crystal	system	theory	remark	E(2+/+) - E_VBM [eV]	E_CBM - E(2+/+) [eV]	E(+/0) - E_VBM [eV]	E_CBM - E(+/0) [eV]	E(0/-) - E_VBM [eV]	E_CBM - E(0/-) [eV]
rhombohedral DyOF	O-site vacancy (V(O))	DD-RSH-CAM	further charges may be stable; 4f levels left out	5.67	2.82	5.98	2.51	7.23	1.26